With vdW-DF-cx, we obtain for cubic LaSc3 (Fm-3m) a c44 of 47.09 GPa and a ν (Hill average) of 0.332.
Calculations on trigonal C3Ge3Si5Sn (P3m1) with SevenNet-0 (machine-learned potential) (remark: doubtful: it relaxed to a cell whose proportions differ from the given one's by over 8%) yield a c44 of 34.01 GPa.
Calculations on In2AlSb2As (P3m1) with SevenNet-0 (machine-learned potential) yield a c44 of 12.97 GPa, a ν (Hill average) of 0.354, a Vickers hardness predicted by an empirical model of 2.068 GPa, a longitudinal sound speed in the polycrystalline material of 3.500 km/s, a vt (polycrystal) of 1.663 km/s and a Debye characteristic temperature from elastic data of 175.2 K.
Calculations on rhombohedral AlGaMg3O6 (R3m) with SevenNet-l3i5 (machine-learned potential) yield a c44 of 53.51 GPa, a ν (Hill average) of 0.356, a longitudinal sound speed in the polycrystalline material of 7.697 km/s, a vt (polycrystal) of 3.636 km/s and a Debye characteristic temperature from elastic data of 545.3 K.